Computed values

rev-vdW-DF2 predicts that Hf(C₅H₅)(N(CH3)2)3 adsorbed on the HfN(100) slab with both Hf and N in its terminating layer (remark: some starts fell apart, so it may be short-lived) has a shortest bond from adsorbate Hf to surface N of 2.40 Å, a shortest bond from adsorbate Hf to surface Hf of 3.27 Å, a shortest bond from adsorbate N to surface Hf of 2.29 Å, a longest Hf-N bond length within the adsorbate of 2.41 Å, a longest C-N bond length within the adsorbate of 1.48 Å and a longest Hf-C bond length within the adsorbate of 2.63 Å.